transition-state theory on PBE0-D3(BJ) gives the gas-phase reaction Sn(dmap)2 + H2O → Sn(OH)(dmap) + Hdmap (dmap: 1-dimethylamino-2-propoxo) (remark: not checked against measurements; the saddle lies below the separated products; the barrier from the reactants' complex may be much higher) a lg(k′/s⁻¹) at 200 °C and 100 Pa coreactant partial pressure, pseudo-first-order of -1.4, a lg(k′/s⁻¹) at 300 °C and 100 Pa coreactant partial pressure, pseudo-first-order of -0.8 and a lg(k′/s⁻¹) at 400 °C and 100 Pa coreactant partial pressure, pseudo-first-order of -0.3.

B3LYP-D4/C-PCM predicts that the first transition state in the aqueous cleavage of the Si-N bond of Si(OH)3-N(SiH3)2 (a cluster model of silicon nitride) by two HF (3 further explicit waters, etchant at 1 mol/L, its parts already together, associative path; at this point: Si-F forms) has an interatomic distance r(Si-N) for the bond to the departing group of 1.721 Å, an imag. freq. (abs. value) of 123 cm⁻¹, a r(Si–F, forming) of 2.261 Å and a ∠(forming bond, bond to LG) of 84 degrees.

PBE0-D3(BJ)//ωB97X-D3(BJ) gives the gas-phase dissociative electron attachment e⁻ + BH3(NCMe) → BH2(NCMe) + H⁻ (NCMe: acetonitrile) (remark: not checked against measurements) a 0 K thermochemical limit for the reaction of 2.42 eV.

HSE06 predicts that a vacant Si site in 4H-SiC (4H polytype, charge -1, spin 3/2, on the hexagonal site of Si, about C3v symmetry, nucleus: Si with 4 C at 1.83 to 1.91 Å, 1.83 Å from the atom with the most spin, mean of 9 alike) has an atomic spin population (Voronoi partitioning) of 0.009 electrons, a s-orbital spin population in the atom's PAW sphere of -0.003 electrons, a PAW-sphere p spin population of the atom of -0.006 electrons and a d contribution to the site's PAW-sphere spin magnetisation of 0.009 electrons.

PBEsol ΔSCF on r2SCAN+rVV10 geometries gives a C atom (bonded to 3 H and N; one of 8 alike) of intact adsorbed Zr(NMe2)4 on hydroxylated monoclinic HfO2(-111), with 2.3 terminal OH and 2.3 bridging OH per nm² (coverage 0.76 per nm²) (remark: its lab check passed, but had no case like this; at best metastable, as a reacted form is lower) a C 1s BE (vs. E_vac of the adsorbate-free surface, one-point calibration to experiment) of 290.04 eV.

optB88-vdW//rev-vdW-DF2 predicts that the reaction Al(dmap)Cl2* → Al(dmap)Cl* + Cl* on Al-terminated θ-CuAl2(001) (dmap: 1-dimethylamino-2-propoxide) (remark: this method puts whole depositions too far uphill) has a ΔE_rxn (species adsorbed separately) of 0.06 eV.

r2SCAN+rVV10 predicts that the reaction Ga(CH3)3(g) → Ga(CH3)2* + CH3* (dissociative adsorption; Ga(CH3)2 goes to the N rest atom and CH3 to the Ga adatom) at an adatom and the nearest rest atom (bare Ga and bare N) on clean (2×2)-reconstructed GaN(000-1) with gallium adatoms (1.05 nm² slab cell) has a Ga-N bond length of the newly formed bond in the product of 1.89 Å and a C-Ga bond length of the newly formed bond in the product of 1.95 Å.

r2SCAN + defect scattering theory gives Ti on Zr's site in Al3Zr (I4/mmm) (D023 structure) (remark: not checked against measurements) an isotropic average of the dilute-limit defect resistivity per at.% of 0.287 μΩ cm per at.%, an a-axis residual resistivity per atomic percent in the dilute limit of 0.216 μΩ cm per at.% and a Δρ0,c per at.% in the dilute limit of 0.429 μΩ cm per at.%.

PBEsol on r2SCAN+rVV10 geometries gives TiO2 in the rutile structure ((100) film strained 50% of the way to the lattice of WO2, space group Pnnm, the ideal rutile cell's axes) (remark: not checked against measurements; its symmetry isn't settled) an average titanium Born charge along a of 5.86 e, an average Born dynamical charge of Ti along b of 6.21 e, a mean Z*cc(Ti) of 7.71 e, an average oxygen Born charge along a of -2.93 e, an average Born dynamical charge of O along b of -3.11 e and a mean Z*cc(O) of -3.85 e.

LAK gives interstitial O in a stack of amorphous HfO2 between W(110) electrodes with 6.2 more O per nm² (3.4 Å inside the electrode from interface 1, 8.8×10¹³ per cm²) (remark: one site in one model; includes a wider rearrangement of the stack; only its sign was checked against measurements) a Δφbn (positive if EWF rises) of -0.03 eV.

ωB97M-V//PBE0-D3(BJ) gives the gas-phase reaction Si(CH2tBu)Cl3 → SiCl3 + CH2tBu a bond dissociation enthalpy (BDE) at 298 K of 384.9 kJ/mol, a Gibbs energy change on reaction at 298 K and 1 bar of 325 kJ/mol, a Gibbs energy change on reaction at 500 K and 1 bar of 283 kJ/mol and a Gibbs energy change on reaction at 700 K and 1 bar of 241 kJ/mol.

r2SCAN+rVV10 predicts that HfCl4 on monoclinic ZrO2(001) after fluorination to 7.5 bridging F per square nanometre (adsorbed without dissociation, 0.93/nm²) (remark: not checked against measurements) has a binding energy to the surface (negative if bound) of -2.41 eV.

ωB97X-D3(BJ) gives the ligand redistribution GeH4(g) + SiH2Cl2(g) → GeH3Cl(g) + SiH3Cl(g) a length of the first reactant's germanium–hydrogen bond undergoing reaction of 1.53 Å, a Mayer bond index for the Ge-H bond that reacts in the first reactant of 0.96, a first reactant's Hirshfeld charge on germanium of 0.24 e, a length of the reacting Si–Cl bond in the second reactant of 2.04 Å, a Mayer bond index for the Si-Cl bond that reacts in the second reactant of 1.18 and a silicon partial charge in reactant 2 (Hirshfeld scheme) of 0.35 e.

LAK + Landauer transport gives the Σ65 (740)[001] symmetric tilt grain boundary in fcc Ir (remark: the same calculation in r2SCAN missed its lab check) a RA product of 0.570 fΩ m², an average probability of electron reflection of 53.5 % and a Landauer–Büttiker conductance per unit area of 0.9391 ×10¹⁵ S/m².

HSE06 on r2SCAN geometries predicts that a Zn atom (bonded to 4 O; 3.92 Å from the defect) at interstitial H (charge +1; as a hydroxyl; nearest metals Zn at 2.3 Å, Zn at 2.5 Å, In at 2.6 Å, Zn at 2.9 Å and In at 2.9 Å) in non-crystalline In-Zn oxide of metal composition In:Zn = 1:1 (remark: such values missed their lab check; a learned potential made the glass) has a nuclear quadrupole coupling constant C_Q of ⁶⁷Zn of 34.8 MHz.

ωB97M-V//ωB97X-D3(BJ) gives the gas-phase dissociative ionization e⁻ + PO2H → PO2⁺ + H + 2 e⁻ (remark: not checked against measurements) a 0 K thermochemical limit for the reaction of 14.22 eV.

r2SCAN+rVV10//rev-vdW-DF2 gives the reaction MoBr* → Mo* + Br* on Si-terminated Mo3Si(110) (remark: this method puts whole depositions too far uphill) a ΔE_rxn (species adsorbed separately) of 0.94 eV.

HISS predicts that N on O's site with added H near the interface of amorphous SiO2 on amorphous InGaZnO4 (model 2) (1.8 Å into the amorphous SiO2 from interface 1) (remark: one site in one model; includes a wider rearrangement of the stack; the passivant doesn't stay bonded at the defect; not checked against measurements) has an E_bind of H (isolated-atom reference, positive = stable against loss of the atom), same charge +3 with and without the atom of 5.52 eV.

ωB97M-V/C-PCM//B3LYP-D4 gives Si–Si bond cleavage by aqueous HF2⁻ at the (111)-like SiF-Si corner site of the H-terminated Si10 cage cluster (3 extra explicit H2O, [etchant] = 1 M, associative pathway) (remark: this method missed its lab check; no saddle was found, so a constrained structure stands in for it) a Gibbs free energy of TS2 (Si–Si bond cleavage) relative to the separated reactants at 25 °C of 75.0 kJ/mol.

r2SCAN on r2SCAN+rVV10 geometries predicts that one Ar atom in hydrogenated amorphous silicon carbonitride (SiCN:H) with 39% H (modelled as Si36N22C28H54) (at one cell's lowest site, centred 2.86 Å from the nearest atom of the undisturbed glass, closest contact Ar to H 2.88 Å) (remark: not checked against measurements; the glass is a bond-switching model) has a ΔE_sol (free gas → dissolved state, negative if exothermic) of -0.07 eV.

PBE0-D3(BJ)//ωB97X-D3(BJ) gives the gas-phase dissociative electron attachment e⁻ + Mg(tBu)Cl → Mg(tBu)⁻ + Cl (remark: not checked against measurements) a 0 K thermochemical limit for the reaction of 3.72 eV.

r2SCAN+rVV10 gives the anatase polymorph of TiO2 ((001)-oriented film under -3% biaxial strain, space group I41/amd) (remark: not checked against measurements) an average Ti bond length of 1.924 Å, a smallest nearest-neighbor distance around Ti of 1.893 Å, an effective number of neighbours coordinating titanium of 5.8, a largest deviation of Ti from its ideal lattice site of 0.00 Å and a largest deviation of O from its ideal lattice site of 0.06 Å.

r2SCAN ΔSCF on r2SCAN+rVV10 geometries predicts that a C atom (in CH3; bonded to 3 H, and to 3 Mo of the surface; one of 2 alike) of reacted GaMe3 (split into CH3Ga (on Mo) and 2 × CH3 (on Mo)) on bare (110)-oriented molybdenum surface (surface coverage 0.89 nm⁻²) (remark: its lab check passed, but had no case like this; other products may be lower) has a C 1s binding energy (referenced to the Fermi level, calibrated to one measured line) of 284.12 eV.

ωB97M-V//ωB97X-D3(BJ) predicts that the gas-phase dissociation SnMe3(OH)⁺ → SnMe2(OH)⁺ + CH3 (remark: not checked against measurements) has an E_diss at 0 K of 0.70 eV.